formula  case  theory  remark  theoretical mean position of the minority-spin In p level in the band gap with respect to the valence band top [eV]  theoretical bottom of the In p in-gap level in the minority-spin channel, referenced to the valence band maximum [eV]  theoretical E_top(In p, minority spin, in gap) − E_VBM [eV]  filling of the minority-spin In p level in the gap [%]  In-projected weight of the minority-spin In p level within the bandgap [%]
SiC (polytype 3C, space group F-43m, dopant In, C-site dopant occupancy 3.7%, concentration 1.8×10²¹ cm⁻³)  periodically repeated neutral dopants, lattice constants fixed at the undoped r2SCAN values, no SOC  HSE06 on r2SCAN geometries  not checked against measurements; dopant states pin the Fermi level, so the carrier count is an estimate  1.25  1.22  1.28  100  37